[rev-vdW-DF2] BHOC(CH3)(CHC(CH3)(O)) surface species on Rh(111): shortest bond from adsorbate B to surface Rh = 2.09 Å, shortest bond from adsorbate H to surface Rh = 1.68 Å, shortest bond from adsorbate C to surface Rh = 2.11 Å, shortest bond from adsorbate O to surface Rh = 2.17 Å, B-H bond length within the adsorbate = 1.46 Å, B-O bond length within the adsorbate = 1.38 Å